First-principles data

crystal  space group  system  functional  remark  result
vacancy-compensated Y-doped Pca2₁ Hf$_{0.5}$Zr$_{0.5}$O$_2$, Y on 6.25% of cation sites and vacancies on 1.56% of O sites  -  film orientation (001), biaxial strain -2%, one Hf$_{15}$Zr$_{15}$Y$_2$O$_{63}$ SQS, switching path: uniform, polar ↔ spacer layer swap  HSE06 on r2SCAN+rVV10 geometries  not checked against measurements  ferroelectric switching barrier 48.3 meV per formula unit
hydroxylated monoclinic HfO2(-111), with 2.3 terminal OH and 2.3 bridging OH per nm²  -  Ti atom (bonded to 4 Cl, and to O of the surface) of intact adsorbed TiCl4, coverage 0.76 per nm²  r2SCAN on r2SCAN+rVV10 geometries  a bond of the surface opens  initial-state Bader charge of Ti (no core hole) 2.10 e
ReBe2  P63/mmc  (0001) top surface, current along [11-20], single crystal with fully diffuse surfaces  r2SCAN + a Boltzmann size-effect model  not checked against measurements; its bulk resistivity comes from a calculation that missed its lab check  295 K resistivity of a square nanowire, 5 nm × 5 nm cross-section 37.4 μΩ cm; 295 K resistivity of a square nanowire, 10 nm × 10 nm cross-section 27.1 μΩ cm; 295 K resistivity of a square nanowire, 20 nm × 20 nm cross-section 22.0 μΩ cm
amorphous SiO$_2$ surface with an OH density of 4.1 nm⁻²  -  reaction O-H* + GeH4 → O-GeH3* + H2, in-plane cell area 1.45 nm²  ωB97M-V//r2SCAN+rVV10  r2SCAN+rVV10 missed its lab check on barriers; one patch of a glass that a learned potential made; the adsorbed and transition states count from slightly different forms of the surface; the slab has a lower form  activation barrier from the adsorbed state 1.80 eV
m-zirconium oxide  -  substitutional Pt impurity at the Zr site  r2SCAN with HSE06 band edges  -  minimum stable charge state -4 e
an O vacancy near the interface of monoclinic HfO2(001) on amorphous SiO2  -  2.2 Å into the amorphous SiO2 from interface 1, total charge 0, reaction: among the atoms of Si-Si + a free H atom, a step that breaks Si-Si and Si-O and forms Si-H  RPBE  one path at one site in one model; the start is hardly a minimum; not checked against measurements  energy of the initial state relative to the neutral site alone and a free H atom 0.01 eV
clean NiSi(010) (Pnma setting, b the shortest axis)  -  C atom (bonded to 3 H and S) of intact adsorbed MeSH, surface coverage 0.89 nm⁻²  r2SCAN ΔSCF on r2SCAN+rVV10 geometries  not checked against measurements; the thin slab distorts; the surface is metastable, as it has a lower form; at best metastable, as a reacted form is lower  core-level C 1s binding-energy shift (relative to C bonded to 3 H and S in gaseous MeSH, after adding the adsorbate-free surface's work function) -1.42 eV; initial-state part of the C 1s shift (relative to C bonded to 3 H and S in gaseous MeSH, after adding the adsorbate-free surface's work function) 1.00 eV; final-state (screening) part of the C 1s shift (relative to C bonded to 3 H and S in gaseous MeSH, after adding the adsorbate-free surface's work function) -2.42 eV
H_O in a-GaZnO (Ga:Zn = 1:2)  -  q = +1, H–Ga = 1.62 Å, H–Zn = 1.84 Å, nearest O at 2.77 Å from H  r²SCAN  a learned potential made the glass; this method's wavenumbers just missed their lab check  largest harmonic wavenumber of the hydrogen vibrations 1742 cm-1; H Bader charge -0.43 e
wurtzite-type Al$_{0.67}$Sc$_{0.33}$N(0001) capacitor with Ti-terminated TiN(111) electrodes at zero bias  -  8 cation planes thick, ordered alloy with zigzag chains of the rarer cation, rock-salt TiN strained to fit the film, abrupt single-domain model, with 1/3 N removed for each outermost cation at its top interface, polarized toward the top interface  RPBE on r2SCAN+rVV10 geometries  the same calculation in HSE06 missed its lab check; the electrode is strained by up to 5.6%  E$_C$ − E$_F$ at the interface that the polarisation points away from 0.54 eV; electron injection barrier at the electrode to which the polarization points 0.51 eV; hole barrier Φ$_h$ at the interface with negative bound polarization charge 2.40 eV; p-type Schottky barrier with polarisation pointing towards the interface 2.43 eV
bixbyite indium sesquioxide  -  defect pair of an interstitial F atom and a substitutional F impurity at the O site, charge +1, spin 1/2, about C1 symmetry, nucleus: In with 5 O at 2.10 to 2.23 Å and 1 F at 2.16 Å, 2.23 Å from the atom with the most spin  HSE06  the isotropic part lacks core polarization  A(¹¹⁵In) principal value (smallest in magnitude) -143 MHz; intermediate-magnitude principal value of the ¹¹⁵In hyperfine tensor -157 MHz; largest-magnitude principal component of the indium-115 hyperfine interaction -159 MHz
the reaction MoCp2* → Mo(cyclo[CCHCHCHCH])(Cp)* + H* on Mo(111)  -  -  harmonic transition-state theory on RPBE//rev-vdW-DF2  -  lg(k$_{fwd}$/s⁻¹) at 200 °C 7.1; lg(k$_{fwd}$/s⁻¹) at 300 °C 8.2; lg(k$_{fwd}$/s⁻¹) at 400 °C 9.1; log10(k$_{rev}$/s⁻¹) at 300 °C, per site at unit coverages 5.5
clean Cu(111)  -  ordered monolayer of the thiol C8H18S (R-SH → RS* + ½ H2, R = octyl)  BEEF-vdW on rev-vdW-DF2 geometries  not checked against measurements; without the metal adatoms that real thiolates bind; a small difference, which magnifies errors  reaction energy per additional molecule as coverage goes from 3.64 to 4.55 nm⁻² (negative if favourable) -1.5 eV; reaction energy per additional molecule as coverage goes from 4.55 to 5.21 nm⁻² (negative if favourable) -0.3 eV
aluminium nitride (AlN)  -  Al-on-N antisite defect, charge +3, spin 1/2, about C1 symmetry, nucleus: N with 4 Al at 1.81 to 1.89 Å, 3.07 Å from the atom with the most spin  r2SCAN on HSE06 geometries  this charge is never the stable one  C$_Q$(¹⁴N) 0.50 MHz; net spin within the atom's Voronoi cell 0.066 electrons
clean TiN(100) surface  -  reaction C4H9S* → C4H9* + S* at a full inhibitor layer of butanethiol (bound by BuSH → C4H9S* + ½ H2; 5.6 per nm²), in-plane cell area 1.78 nm²  transition-state theory on optB88-vdW//r2SCAN+rVV10  r2SCAN+rVV10 missed its lab check on layers' densities and losses  log10[k₊ (s⁻¹)] for the forward reaction at 250 °C -9.1
gaseous RuH(PF3)3  -  name: hydridotris(trifluorophosphine)ruthenium  ωB97M-V//ωB97X-D3(BJ)  -  cation energy change on optimisation from the neutral molecule's geometry -1.03 eV; energy change on structural relaxation of the anion after vertical electron attachment -0.69 eV
IGZO (ZnInGaO$_4$)  R3m, No. 160  substitutional Sc impurity at the Ga site  HSE06  a further charge may be stable  single stable charge state of the dopant 0.00 e